- orthorhombic Nb8 Pt1 (Fmmm): PET-OMat-S (machine-learned potential) average volume per atom 17.9 Å³/atom
- Sc2Co2Si (Immm): PBEsol average volume per atom 14.7 Å³/atom
- rhombohedral Au1 Ba2 P1 (R3m): PBEsol average volume per atom 34.8 Å³/atom
- MgMnAu2 (Fm-3m): PET-OMat-S (machine-learned potential) average volume per atom 17.1 Å³/atom